Simulation summary

GAM gives a (11-20)-oriented surface of RbScTe2 (space group P6_3/mmc) (4.3 Å film) a computed smallest direct gap of 1.726 eV.
HSE gives a (100)-oriented surface of CsPbBr3 (space group Cmcm) (6.7 Å film) a computed smallest direct gap of 2.357 eV.
sX-LDA predicts that LaCN2F (space group Cmcm) has a computed smallest direct gap of 3.629 eV.
HSE predicts that a (100)-oriented surface of SbAlTe3 (space group P-1) (8.1 Å film) has a computed smallest direct gap of 1.777 eV.